First-principles data

Task: estimate the HSE result for the (101) surface of Ba5CaMg4 [P4/mmm] (12.6 Å film) (remark: doubtful).
Answer: density of states within about 0.2 eV of the Fermi energy 0.991 states/eV per atom

Q: What does AM05 give for intermetallic RhCo2 [No. 129]?
A: The density of states within about 0.2 eV of the Fermi energy is 1.342 states/eV per atom, the electron spin polarization in an energy window around E_F is -25.12 % and the highest spin magnetic moment among all atomic sites is 1.627 μB.

Task: estimate the r²SCAN result for the intermetallic NiAuIn2 (11-20) surface [No. 164] (6.2 Å film) (remark: doubtful).
Answer: density of states within about 0.2 eV of the Fermi energy 0.489 states/eV per atom

Q: What does HSE give for the (010) surface of Ti6RuCu5 [Cmm2] (19.6 Å film)?
A: The density of states within about 0.2 eV of the Fermi energy is 0.544 states/eV per atom.